- O-site vacancy at the (100)-plane 180° domain wall in Pca2₁ orthorhombic HfO$_2$, with the tetragonal pattern reversed and the polar layers in register, charge +2, defect at (0.25, 0.75, 0.25) of the non-polar parent's cell, 3-fold O site, one defect per 51 Å² of wall: HSE06 on r2SCAN+rVV10 geometries (remark: not checked against measurements; uncorrected for its images' field, which can attract the wall) unsigned energy difference of the defect between the two domains 0.002 eV
- P63mc phase of ZnO incorporating 1.2×10²¹ Y atoms per cm³ in place of 2.78% of its Zn atoms, periodic array of neutral dopants, at the undoped r2SCAN lattice, no spin-orbit coupling: LAK on r2SCAN geometries (remark: not checked against measurements) Fermi level position above the CBM (pristine host, same electron density, compensating jellium) 1.185 eV
- O_i at the asymmetric 77° GB (9 $\bar{5}$ $\bar{4}$ $\bar{3}$)/($\bar{3}$ 8 $\bar{5}$ $\bar{7}$), hcp Ru, site ranked 110 of 116 from the most stable by a learned potential, 1.09 solute atoms per nm²: LAK + Landauer transport (remark: the same calculation in r2SCAN missed its lab check on pure metals' clean boundaries) Δγ$_{GB}$ (specific resistance change from the clean GB) 0.028 fΩ m², resistance–area product (RA) 0.741 fΩ m², ⟨R⟩ for electrons impinging from the (9 $\bar{5}$ $\bar{4}$ $\bar{3}$) grain 52.3 %, ⟨R⟩ for electrons impinging from the ($\bar{3}$ 8 $\bar{5}$ $\bar{7}$) grain 56.0 %, Landauer conductance divided by cross-sectional area 0.7309 ×10¹⁵ S/m²
- aqueous half-reaction [SnF(OH)5]²⁻ + 2 H⁺ + 2 e⁻ ⇌ [SnF(OH)3]²⁻ + 2 H2O: ωB97M-V/SMD//B3LYP-D4 with no outer waters (remark: this method missed its lab check; the method's mean absolute error on like measurements is 0.49 V) standard electrode potential vs SHE -0.13 V